When orthorhombic Y6Al3O (Cmc2_1, no. 36) is calculated with r2SCAN meta-GGA, the volume per atom is 25.6 Å^3/atom.